| compound | system | theory | remark | energy of the transition state relative to the neutral site alone and a free H atom [eV] |
|---|---|---|---|---|
| O vacancy in the vicinity of the a-InGaZnO₄/a-SiO₂ interface (model no. 2) | 5.4 Å into the amorphous SiO2 from interface 1, total charge 0, reaction: Si-Si + a free H atom → Si• + H-Si, or a bridge of H | HSE06 | one path at one site in one model; a doubtful saddle; no saddle lies above both ends; not checked against measurements | 0.21 |